DFT results

Task: estimate the Tersoff (force field) result for Ge3Si7 [Cm, no. 8].
Answer: Voigt–Reuss–Hill shear modulus 54.28 GPa, Young's modulus (Voigt–Reuss–Hill average) 135.8 GPa, VRH Poisson's ratio 0.251, Vickers hardness predicted by an empirical model 8.196 GPa, longitudinal acoustic velocity (polycrystalline average) 7.015 km/s and polycrystalline transverse sound velocity 4.047 km/s

Task: estimate the PET-OMAD-S (machine-learned potential) result for SbB5P6 [Cm, no. 8] (remark: without LO-TO splitting).
Answer: highest phonon wavenumber at q = 0 (without LO–TO splitting) 837 1/cm

Task: estimate the MACE-MPA-0 (machine-learned potential) result for Li5VP2O9 [I4/mcm, no. 140] (+1% (100) biaxial strain).
Answer: volume per atom 10.5 Å3/atom

Q: What does DFT-PBEsol give for TaNiSi [F-43m, no. 216]?
A: The volume per atom is 14.7 Å3/atom.

Q: What does DFT-PBEsol give for Li2ClF [P4/mmm, no. 123] (+3% uniaxial deformation along [100])?
A: The calculated VBM–CBM gap is 6.33 eV.

Q: What does HSE06@PBE give for GaAlN2 [P3m1, no. 156] (ordered P3m1 structure with 50% unlike-atom pairs)?
A: The calculated VBM–CBM gap is 4.21 eV.

Q: What does DFT (LDA) give for Cd4ZnTe5 [Imm2, no. 44] (remark: doubtful: it includes the strain energy of another functional's geometry)?
A: The E_f is -0.33 eV/atom.

Task: estimate the revPBE+D3(BJ) result for In2Ga2PAs2Sb [Pmm2, no. 25] (+1.6% uniaxial deformation along [001]).
Answer: volume per atom 26.2 Å3/atom

Task: estimate the DFT-PBE result for YInGa4N6 [Cm, no. 8] (biaxially strained by +3.6% in the (010) plane, cell otherwise fixed).
Answer: average distance from each atom to its closest neighbor 2.056 Å, minimum distance from Y to its nearest neighbors 2.293 Å and first-shell Y bond distance (max.) 2.357 Å

Q: What does DFT-PBEsol give for ZnGeTe2 [P4/mmm, no. 123] (lattice parameters set to ZnCdTe2 values)?
A: The density of electronic states g(E) within roughly 0.2 eV on either side of the Fermi level is 0.259 states/eV per atom and the average band velocity magnitude at EF is 5.915 10⁵ m/s.

Q: What does rSCAN give for rock-salt InN [Fm-3m, no. 225] (+0.8% uniaxial deformation along [001])?
A: The E_strained − E_unstrained is -0.248 meV atom⁻¹ and the uniaxial stress (tension positive) is 1.176 GPa.

Q: What does DFT-PBE give for BaPbSn2O6 [P4/mmm, no. 123] (ordered P4/mmm structure with 33% unlike-atom pairs)?
A: The volume per atom is 14.4 Å3/atom.